Simulation summary

HSE06 hybrid DFT gives Cr<sub>4</sub>Sn<sub>3</sub>RuP<sub>8</sub>O<sub>32</sub> (Cm) a calculated band gap E<sub>g</sub> of 0.93 eV.
r2SCAN meta-GGA gives the (114) surface of Y3Cu4Si4 (Immm) a specific surface energy of 1.51 J m⁻².